Calculated properties

We ran DFT-r2SCAN on the (1 3 0) facet of Zr<sub>4</sub>ZnO<sub>2</sub> (Cmcm) and found that its surface energy is 1.52 J/m².
When the (111) surface of TiPt12In3 (Im-3m) is calculated with DFT-r2SCAN, the surface energy is 1.63 J/m².
When the (1 1 0) facet of cubic FeGe is calculated with DFT-r2SCAN, the surface energy is 1.12 J/m².
When the (1 1 1) facet of Hf<sub>3</sub>Zn<sub>3</sub>O (Fd-3m) is calculated with r2SCAN+rVV10, the surface energy is 1.97 J/m².
When the (1 3 1) facet of VCr<sub>2</sub>C (Cmcm) (without spin polarization) is calculated with DFT-r2SCAN, the surface energy is 3.22 J/m².
We ran DFT-PBEsol on the (2 0 1) facet of TaGe (P2<sub>1</sub>3) and found that its surface energy is 2.19 J/m².
When the (1 2 3) facet of Y<sub>8</sub>Si<sub>11</sub> (Imm2) is calculated with DFT-r2SCAN, the surface energy is 1.06 J/m².
We ran r2SCAN+rVV10 on the (110) surface of CuGa2O4 (I41/amd) (remark: may be polar) and found that its surface energy is 1.53 J/m².
We ran DFT-r2SCAN on the (0 1 0) facet of WNi (P2<sub>1</sub>/m) (without spin polarization) and found that its surface energy is 3.03 J/m².
When the (0 4 1) facet of AgHgBr<sub>3</sub> (C2/m) is calculated with r2SCAN+D4 (remark: perhaps lowered by a distortion), the surface energy is 0.16 J/m².
We ran DFT-r2SCAN on the (0 1 1) facet of Zr<sub>2</sub>Ni<sub>7</sub> (C2/m) (without spin polarization) and found that its surface energy is 2.50 J/m².
When the (3 1 -1) facet of ScTiN<sub>2</sub> (C2/m) is calculated with DFT-r2SCAN, the surface energy is 1.39 J/m².
We ran DFT-r2SCAN on the (1 0 -2) facet of CaTiF<sub>5</sub> (C2/c) and found that its surface energy is 0.59 J/m².
When the (11-20) facet of MgCrTi(PO<sub>4</sub>)<sub>3</sub> (R3c) is calculated with r2SCAN+U (remark: perhaps lowered by a distortion), the surface energy is 1.24 J/m².
We ran DFT-r2SCAN on the (1 0 0) facet of CaLa<sub>8</sub>Ir<sub>4</sub> (I4/m) and found that its surface energy is 0.60 J/m².
When the (-111) surface of NaCu7Ga8O16 (P1) is calculated with DFT-r2SCAN (remark: perhaps lowered by a distortion), the surface energy is 0.87 J/m².
When the (3 0 1) facet of Cu<sub>2</sub>Au<sub>6</sub>Ga (P4<sub>2</sub>/mnm) is calculated with DFT-r2SCAN, the surface energy is 0.93 J/m².
When the (0001) facet of Rb<sub>3</sub>V<sub>5</sub>O<sub>14</sub> (P31m) is calculated with DFT-r2SCAN, the surface energy is 0.38 J/m².
We ran DFT-r2SCAN on the (2 1 1) facet of CdZnGe<sub>2</sub>P<sub>4</sub> (I-4) and found that its surface energy is 0.88 J/m².
When the (210) surface of Cs3SnTe3 (C2/c) is calculated with r2SCAN+rVV10, the surface energy is 0.31 J/m².
When the (103) surface of HfTiIr (Imma) is calculated with DFT-r2SCAN, the surface energy is 2.50 J/m².
We ran r2SCAN+rVV10 on the (1 0 0) facet of Rb<sub>2</sub>TaNiS<sub>4</sub> (C2/c) and found that its surface energy is 0.24 J/m².
We ran DFT-r2SCAN on the (1 0 1) facet of Sc<sub>2</sub>PdAl (P4/mmm) and found that its surface energy is 1.52 J/m².
We ran DFT-r2SCAN on the (1 -1 0) facet of Sr<sub>8</sub>Ta<sub>15</sub>NbO<sub>48</sub> (P1) and found that its surface energy is 1.24 J/m².